Calculated properties

1. SrN2 [I4/mmm, no. 139]: DFT (PBEsol) lowest optical-branch frequency at the BZ center (negative for an imaginary mode) 245.8 cm-1
2. Hg6S3Se2Te [P3m1, no. 156]: Stillinger-Weber (force field) lowest optical-branch frequency at the BZ center (negative for an imaginary mode) 22.38 cm-1
3. HfCr3N4 [Pm-3m, no. 221]: DFT (PBEsol) (remark: not the ground state) lowest optical-branch frequency at the BZ center (negative for an imaginary mode) 132.6 cm-1
4. MnCoF2Cl2 [Cmmm]: DFT (PBEsol) lowest optical-branch frequency at the BZ center (negative for an imaginary mode) 48.56 cm-1